Simulation summary

monoclinic ordered Ba<sub>1.5</sub>Sr<sub>0.5</sub>HfS<sub>4</sub> [C2]
functional: r²SCAN
lowest zone-center optical phonon frequency (negative if imaginary): 49.57 1/cm
average ε<sub>∞</sub>: 4.378
long-wavelength index of refraction (isotropic average): 2.092

trigonal In<sub>2</sub>Al<sub>2</sub>PBi<sub>3</sub> [P3m1], at the lattice parameters of In<sub>2</sub>Al<sub>2</sub>PSb<sub>3</sub>
functional: rSCAN
computed band gap E<sub>g</sub>: 0.0 eV

monoclinic YTlTe<sub>2</sub> [C2/m]
functional: PET-OMAD-S (machine-learned potential)
compression modulus: 35 GPa

monoclinic Ba<sub>4</sub>AsSe<sub>2</sub>I [P2/m]
functional: WC
remark: doubtful: it includes the strain energy of another functional's geometry
formation energy: -1.7 eV per atom

tetragonal CuSn<sub>2</sub> [I4/mcm]
functional: PBEsol
average volume per atom: 20 A^3/atom

tetragonal ordered Sr<sub>0.5</sub>Ca<sub>0.5</sub>S [P4/mmm], -1.5% isotropic strain within the (001) plane
functional: PBEsol
computed band gap E<sub>g</sub>: 2.1 eV

TiRuO3 [R-3]
functional: vdW-DF2
computed E<sub>g</sub> (direct): 0.553 eV

monoclinic AgCoS<sub>2</sub> [C2/m]
functional: optB88-vdW
computed band gap E<sub>g</sub>: 0.2 eV

monoclinic TeSe<sub>2</sub> [C2/m]
functional: PBEsol+D3(BJ)
computed band gap E<sub>g</sub>: 0.2 eV

tetragonal ordered Nb<sub>0.75</sub>Ta<sub>0.25</sub>Mo [P4/mmm]
functional: HSE06
average volume per atom: 16 A^3/atom

Cs2KNaOI2 [Immm]
functional: r²SCAN+D3(BJ)
highest phonon frequency at q = 0 for the cell used in the calculation: 275.0 1/cm

monoclinic ordered ZrS<sub>1.25</sub>Se<sub>0.75</sub> [Cm]
functional: r²SCAN+D3(BJ)-ATM
average volume per atom: 24 A^3/atom